DFT results

Tl8C4Te2SeS (R3m), -2% biaxial strain in the (11-20) plane | PBEsol | ε⊥ (normal to the (11-20) plane) 1.673 %
TaCo2Al (P4/mmm) | r2SCAN | near-Fermi-level density of states (DOS, window half-width ≈ 0.2 eV) 0.628 states/eV per atom | average Fermi velocity 4.177 10⁵ m/s
SbVSe4 (P-6m2), +2% isotropic strain within the (0001) plane | PBE+D3(BJ) | unit-cell parameter a 3.538 Å | lattice parameter c 12.60 Å | mass density 5.939 g/cm3 | average nearest-neighbor distance 2.669 Å | d_min(Se–first shell) 2.552 Å | longest Se bond length in the first coordination shell 2.786 Å
Zr2PtNi (P4/mmm) | PET-OMat-S (machine-learned potential) (remark: without LO-TO splitting) | highest Γ-point phonon frequency 215 1/cm
ordered Ge0.25Si0.75 (P3m1) | PBE | calculated minimum direct energy gap 0.488 eV
nickel diselenide (NiSe2) (Pa-3) | LDA | near-Fermi-level density of states (DOS, window half-width ≈ 0.4 eV) 0.570 states/eV per atom
titanium orthosilicate (TiSiO4) (I4_1md) | MACE-MPA-0+D3(BJ) (machine-learned potential) | incompressibility 258 GPa
Ge2ZrTiO6 (Amm2) | SCAN (remark: doubtful) | electron effective mass m* 1.84 m0